DFT (r2SCAN) run on IS4Ti2Y (P4/mmm) finished: volume = 26 Å³ per atom
DFT (LDA) run on RuSb2U (P4/nmm) finished: net magnetic moment = 0.3 μB per atom
mBEEF run on SrAg2GeO4 (I222) finished: median energy of the optical transitions = 7.249 eV
DFT (r2SCAN) run on BiTiF6 (R-3), -0.75% uniaxial strain along [0001] finished: density of states within about 0.2 eV of the Fermi level = 0.653 states/eV per atom, spin polarisation near the Fermi level = 100 %, largest spin moment on one atom = 0.898 μB, energy relative to the unstrained cell = -0.025 meV/atom, uniaxial stress, positive in tension = -0.216 GPa
LDA (VWN) run on EuGe3Pd (I4mm) (remark: doubtful: the average over energy may be far from the value at the Fermi level itself, and can even change the other way) finished: density of states within about 0.2 eV of the Fermi level = 0.696 states/eV per atom, spin polarisation near the Fermi level = 51.05 %
hybrid DFT (HSE06) run on O2Si (P6_322), -0.8% uniaxial strain along [11-20] finished: onset of strong absorption (10 per μm) = 9.687 eV, reflectance at 589 nm = 2.834 %, refractive index at 589 nm = 1.405, extinction coefficient at 589 nm = 0.000, refractive index at 193 nm = 1.479, extinction coefficient at 193 nm = 0.000 [experiment: unstrained O2Si (cristobalite): refractive index 1.487 (at 589 nm)]
GLLB-SC run on As2GaInORb2 (Cm) (remark: doubtful) finished: hole mass (harmonic mean over directions) = 0.436 m_e
HSE06+D3(BJ) run on C6H16Al2Cl4N2 (P-1), at 1.5 GPa (remark: doubtful: the cell isn't fully relaxed) finished: theoretical smallest direct gap = 7.309 eV, hole mass (harmonic mean over directions) = 2.444 m_e
r2SCAN+D3(BJ) run on C16H8N2 (P-1), at 1 GPa (remark: doubtful: two programs disagree under rVV10) finished: change in volume = -6.382 %
hybrid DFT (HSE06) run on AgCsS3U (Cmcm) finished: net magnetic moment = 0.3 μB per atom
SevenNet-l3i5 (machine-learned potential) run on Ge2NiTa2 (C2/m) (remark: without LO-TO splitting) finished: highest zone-center phonon frequency = 309 cm⁻¹
LDA+SOC run on CuGeO3 (R3c) finished: density of states within about 0.2 eV of the Fermi level = 0.494 states/eV per atom, largest spin moment on one atom = 0.604 μB, largest orbital moment on one atom, in size = 0.083 μB
WC run on wolframite InO4Ta, +2% biaxial strain in the (010) plane (remark: doubtful) finished: hole mass (harmonic mean over directions) = 3.930 m_e
hybrid DFT (HSE06) run on CoIrTa (Cmcm), on the lattice of TaCoNi finished: theoretical band gap = 0.0 eV
DFT (r2SCAN) run on BMo2 (P-31m) finished: formation energy = -0.1 eV per atom [experiment: BMo2 (I4/mcm): formation enthalpy -25.5 kcal/mol, or -0.369 eV/atom (298 K)]
PET-MAD-S 1.6 (machine-learned potential) run on ordered Sb2Se0.5Te2.5 (Imm2), at 4.5 GPa finished: volume = 29 Å³ per atom